Simulation summary

crystal & symmetry & functional & depth of the opposite-spin VBM below the overall VBM [eV] & energy of the other spin channel's band edge above the conduction band minimum [eV] \\
\hline
CsLiRhF6 & P312 & r2SCAN & 0.28 & 2.20 \\
elpasolite Cs$_{2}$LiUCl$_{6}$ & - & r²SCAN+U & 3.21 & 0.55 \\
Mn$_{2}$VF$_{8}$ & I-42m & r²SCAN+U & 2.50 & 1.57 \\
Na$_{2}$LiCrCl$_{6}$ & R3 & r²SCAN+U & 0.23 & 1.39 \\
Ba$_{3}$U$_{2}$NpO$_{9}$ & P-3m1 & r²SCAN+U & 3.11 & 0.54 \\
BaAuPuTe$_{3}$ & Cmcm & r²SCAN+rVV10 & 0.45 & 0.76 \\
EuZrF7 & P21 & r2SCAN & 1.15 & 3.73 \\
KTi₂Cl₆ & C2/m & r²SCAN+U+rVV10 & 2.82 & 1.55 \\
Tl$_{2}$GaTiCl$_{6}$ & P-1 & r²SCAN+U+rVV10 & 0.63 & 0.64 \\
TaV(PO4)3 & R3c & r²SCAN+U & 1.12 & 0.83 \\
Gd$_{3}$Cu$_{3}$Sb$_{4}$ & I-43d & r2SCAN & 0.04 & 0.08 \\
K$_{4}$NiBr$_{6}$ & R-3c & r²SCAN+U+rVV10 & 0.20 & 1.62 \\